Computed values

compound; symmetry; system; theory; remark; result
non-crystalline In–Ga–Zn oxide with [In]:[Ga]:[Zn] = 1:4:1; -; "Zn atom (bonded to 4 O; to 5 O without the defect; 2.20 Å from the defect) at an O vacancy (charge 0; the missing O was bonded to 1 In, 1 Ga and 1 Zn; nearest metals Ga at 1.5 Å, In at 1.6 Å, Zn at 2.2 Å, Ga at 3.3 Å and Ga at 3.6 Å)"; LAK on r2SCAN geometries; "such values missed their lab check; a learned potential made the glass"; ⁶⁷Zn quadrupole coupling C_Q (eQV_zz/h) -9.9 MHz
zinc-blende GaAs; F-43m; Si on As's site next to a vacancy of Ga, charge -1, spin 1/2, about Cs symmetry, nucleus: Ga with 4 As at 2.45 to 2.47 Å, 2.46 Å from the atom with the most spin; r2SCAN on HSE06 geometries; "this charge is never the stable one; the isotropic part lacks core polarization; in a test radical the isotropic part was over 25% off the all-electron value"; "isotropic hyperfine parameter a(⁶⁹Ga) -34.3 MHz; Ga-69 dipolar hyperfine constant A_dip (A∥ = A_iso + 2A_dip) 2.45 MHz"
overall reaction ZrF4 (g) + 2Si2Cl6 (g) + 6H2 (g) → ZrSi2 (s) + 2SiF2 (g) + 12HCl (g); -; -; RPBE//rev-vdW-DF2; this method missed its lab check, putting depositions too far uphill; "reaction energy without zero-point or thermal corrections 10.82 eV; reaction Gibbs energy at 200 °C with all gaseous species at partial pressures of 1 bar 7.01 eV; reaction Gibbs energy at 300 °C with all gaseous species at partial pressures of 1 bar 6.24 eV; reaction Gibbs energy at 400 °C with all gaseous species at partial pressures of 1 bar 5.48 eV"
monoclinic Ga2O3; -; In_{Ga}-Li_{Ga}, charge -1, spin 1/2, on the Ga site with 4 O at a mean 1.84 Å and the Ga site with 6 O at a mean 2.00 Å, about C1 symmetry, nucleus: In with 6 O at 2.06 to 2.21 Å, part of the defect, 2.17 Å from the atom with the most spin; PBEsol on HSE06 geometries; -; "e²Qq/h of ¹¹⁵In 142 MHz; N↑ − N↓ in the atom's Voronoi cell -0.004 electrons"
bare MgO(100); -; "O atom (bonded to C and Ti, and to Mg of the surface; one of 4 alike) of intact adsorbed Ti(OiPr)4, coverage 0.57 per nm²"; PBEsol ΔSCF on r2SCAN+rVV10 geometries; its lab check passed, but had no case like this; "BE(O 1s) relative to E_vac of the surface prior to adsorption (single-line experimental calibration) 535.56 eV; binding energy offset of the oxygen 1s photoemission peak from the substrate's own peak 1.53 eV"
polar-oriented GaN with SiO2 overlayers; -; "Ga dangling bond (backed by three N) with Si in place of the Ga (charge +2; 1.3 Å into the GaN from the interface at the Ga face (0001) of GaN; nearest its centre are Si at 0.0 Å, N at 1.7 Å and N at 1.7 Å) in a stack"; PBEsol on HSE06 geometries; "atoms' shifts narrowly missed their lab check; one small model of the interface"; "defect-induced Ga 2p core-level binding energy shift (initial-state approximation, single atom at 3.2 Å from the defect centre, highest-valued of 3 groups there) 1.16 eV; defect-induced initial-state Ga 2p CLS of a single atom at 3.3 Å from the centre of the defect 1.11 eV; defect-induced initial-state Ga 2p CLS of a single atom at 3.4 Å from the centre of the defect 1.03 eV; defect-induced initial-state O 1s CLS of a single atom at 3.5 Å from the centre of the defect 1.17 eV; initial-state ΔBE(N 1s) due to the defect (single atom, lower ΔBE of 2 site types 3.6 Å from defect center) 0.82 eV; initial-state contribution to the defect-induced N 1s binding-energy shift ΔE_B of an individual atom 3.6 Å from the defect center (algebraically higher of 2 distinct shifts at that distance) 0.88 eV"
gallium zinc oxide (amorphous, 2 Ga per 1 Zn); -; "O atom (bonded to 3 Ga; 3.56 Å from the defect) at an O vacancy (charge +2; the missing O was bonded to 2 Ga and 1 Zn; nearest metals Zn at 1.9 Å, Ga at 1.9 Å, Ga at 3.0 Å, Zn at 3.3 Å and Ga at 3.5 Å)"; LAK on r2SCAN geometries; "such values missed their lab check; a learned potential made the glass"; C_Q (e²qQ/h) of ¹⁷O 5.20 MHz
ferroelectric orthorhombic HfO2; -; Ti_{Hf}-O_{i}, charge -1, spin 1/2, about C1 symmetry, nucleus: O with 2 Hf at 2.02 to 2.10 Å and 1 Ti at 2.14 Å, 4.0 Å from the atom with the most spin; hybrid DFT (HSE06); "this charge is never the stable one; the electron may be partly the host's own"; "¹⁷O isotropic hyperfine coupling constant -5.95 MHz; A_dip(¹⁷O) (A∥ = A_iso + 2A_dip) -5.90 MHz; ¹⁷O quadrupole coupling constant 2.56 MHz; quadrupolar asymmetry parameter η_Q 0.73; N↑ − N↓ in the atom's Voronoi cell 0.033 electrons; N_s↑ − N_s↓ in the atom's PAW sphere 0.001 electrons"
bond-breaking step HCOOH* → HCOO* + hydrogen adatom on ruthenium (10-15) with a preadsorbed CO density of 8.9 nm⁻²; -; supercell area of 1.35 nm²; r2SCAN+rVV10//rev-vdW-DF2; "the same calculation in rev-vdW-DF2 missed its lab check on clean surfaces' barriers; the search may have missed a lower arrangement of the layer"; "transition-state energy relative to the separately adsorbed products 1.08 eV; coverage-induced shift of the transition-state energy from its clean-surface value, both relative to the gas phase 0.33 eV"
SnS-type monolayer of Pb2STe (Pb and S above, Pb and Te below); -; uniform polarization reversal at fixed lattice; HSE06 on r2SCAN+rVV10 geometries; "not checked against measurements; not at this method's own saddle"; ferroelectric switching barrier 43.60 meV per 4-atom cell
bond-breaking step H2O* → OH* + hydrogen adatom on molybdenum (321) with a preadsorbed CO density of 9.0 nm⁻²; -; supercell area of 1.11 nm²; optB88-vdW//rev-vdW-DF2; "the same calculation in rev-vdW-DF2 missed its lab check on clean surfaces' barriers; the layer rearranges into a higher form than its reference, and a lower one may exist; the layer has a lower arrangement that the search missed; the search may have missed a lower arrangement of the layer"; barrier height from the adsorbed reactant to the transition state 1.10 eV
reaction Pt(CH3)2(cod)* + O* → Pt(cyclo[CH2CH2CHCHCH2CHCHCH])(CH3)2* + OH* on Pt(111); -; cod: 1,5-cyclooctadiene; rev-vdW-DF2; -; "TS C···H distance (bond cleavage) 1.37 Å; H–O distance in the transition state, forming bond 1.22 Å; ν_imag of the transition state (magnitude, slab frozen) 1128 cm^-1; total net Bader charge of the adsorbed species in the TS geometry -0.01 e; ΔE_ZPE‡ for the forward reaction -0.17 eV"
an In vacancy near the interface of Al2O3 on cation-terminated In0.5Ga0.5As(001); -; 3.3 Å into the In0.5Ga0.5As from interface 2, the lower cation-terminated (001) face of In0.5Ga0.5As against Al2O3, at a site bonded to 4 As; hybrid DFT (HSE06); "one site in one model; one charge is only metastable; the defect moves or rebonds away from this site; not converged with the cell's size; this method missed its lab check; includes rebonding"; configuration coordinate displacement ΔQ for the +3/+2 transition 17.0 amu^½ Å
gas-phase reaction of HfF4 with CH3C(O)OH to form Hf(CH3C(O)O)F3 by proton transfer and HF elimination; -; -; r2SCAN-D4//ωB97X-D3(BJ); the same calculation in ωB97M-V missed its lab check on transition metals' reaction enthalpies; ΔH_rxn at 298 K 1.2 kJ mol⁻¹
non-crystalline In–Ga–Zn oxide with [In]:[Ga]:[Zn] = 3:2:1; -; O atom (neighbours Ga at 1.84 Å (which has 4 O), Ga at 2.00 Å (5 O), Zn at 2.05 Å (4 O), Zn at 2.18 Å (5 O)), defect-free, melt-quenched sample 7, broadened by 1 eV, energy scale aligned to the experimental peak of ZnO; LAK with a full core hole on r2SCAN geometries; "not checked against measurements; a learned potential made the glass"; "maximum cross-section σ_max of the 1st of 2 O K-edge absorption peaks 1.17 Mb; maximum cross-section σ_max of O K-edge absorption peak 2 of 2 0.89 Mb"
gas-phase ligand-exchange reaction GaF3 + SiH2I2 → GaF2I + SiH2FI; -; -; PW6B95-D3(BJ)//ωB97X-D3(BJ); not checked against measurements; H(TS) − H(separated reactants) at 298 K on the singlet (S = 0) surface -47.4 kJ mol⁻¹